Task: estimate the rev-vdW-DF2 result for AlH(MeCp) adsorbed on Al/Sc-terminated Al3Sc(111).
Answer: d_min(Al–Sc), adsorbate Al to surface Sc 2.73 Å, shortest Al(adsorbate)–Al(surface) bond length 2.77 Å, d_min(H–Sc), adsorbate H to surface Sc 1.98 Å, r_max(Al–C), adsorbate-internal bonds 2.34 Å, longest C-C bond length in the adsorbate 1.50 Å and length of the Al–H bond in the adsorbed state 1.71 Å